DFT results

According to ωB97M-V//ωB97X-D3(BJ), the reaction TaF₂(OH)(g) + e⁻ → TaF₂(g) + OH⁻(g) (remark: not checked against measurements; a ground state's spin is unsure) has a thermochemical threshold energy at 0 K of 3.99 eV.